DFT results

Task: estimate the HISS result for Pb on Zn's site in zinc-blende ZnSe (F-43m) (net spin 1 μB at charge +1 and 0 μB at charge 0) (remark: such values missed their lab check).
Answer: relaxation energy (charge +1, from the geometry of charge 0) 0.33 eV, Huang Rhys factor (charge +1, from the geometry of charge 0) 15, effective phonon energy (charge +1, along the +1/0 configuration coordinate) 20 meV, relaxation energy (charge 0, from the geometry of charge +1) 0.37 eV, Huang Rhys factor (charge 0, from the geometry of charge +1) 17 and effective phonon energy (charge 0, along the +1/0 configuration coordinate) 21 meV

Task: estimate the r2SCAN result for C on Si's site next to a vacancy of N in β-Si3N4 (P63/m) (on the N site with 3 Si neighbours at a mean 1.74 Å, net spin 0 μB at charge -1 and 1 μB at charge -2, in a metastable form at charge -2) (remark: such values missed their lab check).
Answer: relaxation energy (charge -1, from the geometry of charge -2) 0.94 eV, Huang Rhys factor (charge -1, from the geometry of charge -2) 20, effective phonon energy (charge -1, along the -1/-2 configuration coordinate) 41 meV, relaxation energy (charge -2, from the geometry of charge -1) 0.77 eV, Huang Rhys factor (charge -2, from the geometry of charge -1) 17 and effective phonon energy (charge -2, along the -1/-2 configuration coordinate) 37 meV

Q: What does HISS give for a substitutional Bi dopant complexed with a substitutional S dopant in Si (μ<sub>tot</sub>(q = +1) = 0 μB, μ<sub>tot</sub>(q = 0) = 1 μB) (remark: it has rearranged away from the named sites; such values missed their lab check)?
A: The relaxation energy (charge +1, from the geometry of charge 0) is 0.03 eV, the Huang Rhys factor (charge +1, from the geometry of charge 0) is 1.1, the effective phonon energy (charge +1, along the +1/0 configuration coordinate) is 32 meV, the relaxation energy (charge 0, from the geometry of charge +1) is 0.03 eV, the Huang Rhys factor (charge 0, from the geometry of charge +1) is 0.97 and the effective phonon energy (charge 0, along the +1/0 configuration coordinate) is 30 meV.

Q: What does HSE06 give for substitutional Ge on the La site in hexagonal La<sub>2</sub>O<sub>3</sub> (N↑ − N↓ equivalent to 1 μB at q = 0 and 0 μB at q = -1, higher-lying local minimum at q = 0) (remark: one charge is never the lowest (negative U); such values missed their lab check)?
A: The relaxation energy (charge 0, from the geometry of charge -1) is 1.24 eV, the Huang Rhys factor (charge 0, from the geometry of charge -1) is 35, the effective phonon energy (charge 0, along the 0/-1 configuration coordinate) is 31 meV, the relaxation energy (charge -1, from the geometry of charge 0) is 1.33 eV, the Huang Rhys factor (charge -1, from the geometry of charge 0) is 38 and the effective phonon energy (charge -1, along the 0/-1 configuration coordinate) is 31 meV.

Task: estimate the HISS result for substitutional Ge on the Al site complexed with a missing O atom in sapphire (Al<sub>2</sub>O<sub>3</sub>) (μ<sub>tot</sub>(q = -2) = 1 μB, μ<sub>tot</sub>(q = -3) = 0 μB) (remark: the same atoms are lower as another defect; a lower electronic state was found; such values missed their lab check).
Answer: relaxation energy (charge -2, from the geometry of charge -3) 1.38 eV, Huang Rhys factor (charge -2, from the geometry of charge -3) 30, effective phonon energy (charge -2, along the -2/-3 configuration coordinate) 37 meV, relaxation energy (charge -3, from the geometry of charge -2) 1.47 eV, Huang Rhys factor (charge -3, from the geometry of charge -2) 33 and effective phonon energy (charge -3, along the -2/-3 configuration coordinate) 37 meV

Task: estimate the DD-r²SCAN result for substitutional Co on the Zn site in ZnO (μ<sub>tot</sub>(q = +1) = 4 μB, μ<sub>tot</sub>(q = 0) = 3 μB) (remark: such values missed their lab check).
Answer: relaxation energy (charge +1, from the geometry of charge 0) 0.93 eV, Huang Rhys factor (charge +1, from the geometry of charge 0) 15, effective phonon energy (charge +1, along the +1/0 configuration coordinate) 61 meV, relaxation energy (charge 0, from the geometry of charge +1) 0.95 eV, Huang Rhys factor (charge 0, from the geometry of charge +1) 16 and effective phonon energy (charge 0, along the +1/0 configuration coordinate) 57 meV

Q: What does r2SCAN give for substitutional Os on the Mg site in MgO (μ<sub>tot</sub>(q = 0) = 0 μB, μ<sub>tot</sub>(q = -1) = 1 μB) (remark: such values missed their lab check)?
A: The relaxation energy (charge 0, from the geometry of charge -1) is 1.82 eV, the Huang Rhys factor (charge 0, from the geometry of charge -1) is 30, the effective phonon energy (charge 0, along the 0/-1 configuration coordinate) is 56 meV, the effective phonon energy (charge -1, along the 0/-1 configuration coordinate) is 52 meV and the emission width at 0 K (hole capture at charge -1) is 0.76 eV.

Q: What does HSE06 give for substitutional F on the O site complexed with a missing Ga atom in β-Ga<sub>2</sub>O<sub>3</sub> (No. 12) (Ga site with 4 O neighbours at a mean 1.84 Å and O site with 3 Ga neighbours at a mean 1.91 Å, magnetic moment 1 μ_B at q = -1 and 0 μ_B at q = -2, metastable configuration at q = -2) (remark: such values missed their lab check)?
A: The relaxation energy (charge -1, from the geometry of charge -2) is 1.22 eV, the Huang Rhys factor (charge -1, from the geometry of charge -2) is 30, the effective phonon energy (charge -1, along the -1/-2 configuration coordinate) is 36 meV, the relaxation energy (charge -2, from the geometry of charge -1) is 1.30 eV, the Huang Rhys factor (charge -2, from the geometry of charge -1) is 29 and the effective phonon energy (charge -2, along the -1/-2 configuration coordinate) is 39 meV.

Q: What does HSE06 give for Cd on Ga's site next to a vacancy of Ga in wurtzite GaN (P63mc) (net spin 2 μB at charge 0 and 3 μB at charge -1, in a metastable form at charge 0) (remark: the same atoms are lower as another defect; may be a broken-symmetry spin state; the spin is unsure; such values missed their lab check)?
A: The relaxation energy (charge 0, from the geometry of charge -1) is 0.53 eV, the Huang Rhys factor (charge 0, from the geometry of charge -1) is 13, the effective phonon energy (charge 0, along the 0/-1 configuration coordinate) is 33 meV, the relaxation energy (charge -1, from the geometry of charge 0) is 0.41 eV, the Huang Rhys factor (charge -1, from the geometry of charge 0) is 10 and the effective phonon energy (charge -1, along the 0/-1 configuration coordinate) is 30 meV.

Q: What does HISS give for a native C interstitial in C (No. 227) (μ<sub>tot</sub>(q = +1) = 1 μB, μ<sub>tot</sub>(q = 0) = 0 μB) (remark: the spin is unsure; may be a broken-symmetry spin state; such values missed their lab check)?
A: The relaxation energy (charge +1, from the geometry of charge 0) is 0.13 eV, the Huang Rhys factor (charge +1, from the geometry of charge 0) is 1.6, the effective phonon energy (charge +1, along the +1/0 configuration coordinate) is 85 meV, the relaxation energy (charge 0, from the geometry of charge +1) is 0.18 eV, the Huang Rhys factor (charge 0, from the geometry of charge +1) is 2.4 and the effective phonon energy (charge 0, along the +1/0 configuration coordinate) is 76 meV.

Task: estimate the HISS result for a Ni interstitial defect in monoclinic HfO<sub>2</sub> (No. 14) (μ<sub>tot</sub>(q = 0) = 0 μB, μ<sub>tot</sub>(q = -1) = 1 μB) (remark: a lower electronic state was found; one charge is never the lowest (negative U); from an extrapolated curve; such values missed their lab check).
Answer: relaxation energy (charge -1, from the geometry of charge 0) 1.01 eV and Huang Rhys factor (charge -1, from the geometry of charge 0) 26

Task: estimate the DD-r²SCAN result for a vacancy of Al next to a vacancy of N in wurtzite AlN (P63mc) (net spin 1 μB at charge +1 and 0 μB at charge 0, in a metastable form at charge 0) (remark: such values missed their lab check).
Answer: relaxation energy (charge +1, from the geometry of charge 0) 0.81 eV, Huang Rhys factor (charge +1, from the geometry of charge 0) 12, effective phonon energy (charge +1, along the +1/0 configuration coordinate) 58 meV, relaxation energy (charge 0, from the geometry of charge +1) 0.87 eV, Huang Rhys factor (charge 0, from the geometry of charge +1) 13 and effective phonon energy (charge 0, along the +1/0 configuration coordinate) 62 meV

Q: What does HSE06 give for substitutional Pt on the Ti site in rutile (TiO<sub>2</sub>) (μ<sub>tot</sub>(q = +2) = 2 μB, μ<sub>tot</sub>(q = +1) = 1 μB) (remark: the spin is unsure; depends on the cell's size; such values missed their lab check)?
A: The relaxation energy (charge +2, from the geometry of charge +1) is 0.72 eV, the Huang Rhys factor (charge +2, from the geometry of charge +1) is 18, the effective phonon energy (charge +2, along the +2/+1 configuration coordinate) is 31 meV, the relaxation energy (charge +1, from the geometry of charge +2) is 0.95 eV, the Huang Rhys factor (charge +1, from the geometry of charge +2) is 23 and the effective phonon energy (charge +1, along the +2/+1 configuration coordinate) is 34 meV.

Task: estimate the r²SCAN with HSE06 band edges result for interstitial Pd in zinc-blende BP (F-43m) (remark: a lower state may be missing; unreliable, as a larger cell changes the relaxation energy greatly).
Answer: relaxation energy (electron capture at charge +1) 0.42 eV and mean phonon energy (electron capture at charge +1) 41 meV

Q: What does HSE06 give for substitutional Ni on the Si site in zinc-blende GeSi (No. 216) (remark: unreliable, as a larger cell changes the relaxation energy greatly; this method missed its lab check on levels)?
A: The relaxation energy (electron capture at charge 0) is 0.19 eV.

Q: What does DD-r²SCAN give for Ti on Si's site next to interstitial H in 4H-SiC (P63mc) (on the quasi-cubic site of Si, net spin 0 μB at charge +1 and 1 μB at charge 0) (remark: one charge is never the lowest (negative U); such values missed their lab check)?
A: The relaxation energy (charge +1, from the geometry of charge 0) is 0.68 eV and the relaxation energy (charge 0, from the geometry of charge +1) is 0.62 eV.